Calculated properties

When orthorhombic indium titanate (Pnma) (at 600 K) is calculated with r2SCAN meta-GGA, the 50% thermal conductivity accumulation frequency is 60 cm⁻¹ and the 90% thermal conductivity accumulation frequency is 362 cm⁻¹.

We ran r2SCAN meta-GGA on tetragonal RuSbO4 (I41md) (at 600 K) and found that its 50% thermal conductivity accumulation frequency is 97 cm⁻¹ and its 90% thermal conductivity accumulation frequency is 221 cm⁻¹.

When triclinic SnVO(PO4) (P-1) (at 300 K) is calculated with r2SCAN+U, the 50% thermal conductivity accumulation frequency is 52 cm⁻¹ and the 90% thermal conductivity accumulation frequency is 345 cm⁻¹.

When InAlMoO6 (P42nm) (at 300 K) is calculated with r2SCAN meta-GGA, the 50% thermal conductivity accumulation frequency is 79 cm⁻¹ and the 90% thermal conductivity accumulation frequency is 197 cm⁻¹.

We ran r2SCAN+rVV10 on Ba4P2S (Fd-3m) (at 300 K) and found that its 50% thermal conductivity accumulation frequency is 33 cm⁻¹ and its 90% thermal conductivity accumulation frequency is 87 cm⁻¹.

When monoclinic CuCr(PO4)2 (P21/m) (at 300 K) is calculated with r2SCAN+U, the 50% thermal conductivity accumulation frequency is 70 cm⁻¹ and the 90% thermal conductivity accumulation frequency is 170 cm⁻¹.

We ran r2SCAN meta-GGA on monoclinic La2YScS6 (P21/c) (at 300 K) and found that its 50% thermal conductivity accumulation frequency is 38 cm⁻¹ and its 90% thermal conductivity accumulation frequency is 154 cm⁻¹.

When rhombohedral InAsO3 (R3m) (at 300 K) is calculated with r2SCAN meta-GGA, the 50% thermal conductivity accumulation frequency is 42 cm⁻¹ and the 90% thermal conductivity accumulation frequency is 103 cm⁻¹.